hybrid DFT (HSE06) predicts that silicon diffusion via Si⁰-Si²⁺-O at the model A SiO2/Si(001) interface (entry 9, Si-Si bond length 2.36 Å, Si-O-Si bond angle 138°) has a defect formation energy E_form, taking the atom in crystalline silicon as the reference of 4.61 eV, a reaction energy of the hop of -1.79 eV and a migration energy barrier of 0 eV.